DFT results

- interstitial H at the coincidence interface of Si-terminated CoSi2(111) with bcc Ta(110), one solute atom per 1.22 nm², with Ta strained 0.5% and -1.5% to fit a 5:8 surface-cell match at 24.7° rotation: r²SCAN (remark: this method missed its lab check; an idealized interface, with no sites tried inside the Ta; the conductor would break within itself first) Rice-Wang embrittlement energy per solute atom, signed negative for embrittlers and positive for cohesion enhancers, solute ending up on the CoSi2 fracture surface -0.17 eV, change in Griffith work of interfacial separation due to the solute, per unit area, solute on the CoSi2 free surface after cleavage -0.02 J m⁻²
- Cu segregated at the Σ3 (112)[1-10] symmetric tilt grain boundary in fcc Rh, 1 solute atom per 0.71 nm²: GGA-PBEsol (remark: only its sign in r2SCAN was checked against measurements) Rice-Wang strengthening energy per solute atom (positive = strengthening, negative = embrittling), solute left at its as-cleaved site -0.23 eV
- Ti at the (11-21)[1-100] symmetric tilt grain boundary in hcp Ru, one solute atom per 0.84 nm²: RPBE (remark: only its sign in r2SCAN was checked against measurements) Rice-Wang change in work of separation per solute atom, solute at its most stable site on either fracture surface (negative if embrittling) -0.37 eV
- interstitial B at the Σ5 (310)[001] symmetric tilt grain boundary in L12 Al3Sc, 1 solute atom per 1.06 nm²: r²SCAN (remark: not checked against measurements) Rice-Wang strengthening energy per solute atom (positive = strengthening, negative = embrittling), solute left at its as-cleaved site 0.40 eV, Δ(2γ_int), solute left at its as-cleaved site 0.06 J m⁻², E_FS^seg (interstitial site in bulk Al3Sc, solute unmoved by the cleavage, negative = binding) -0.65 eV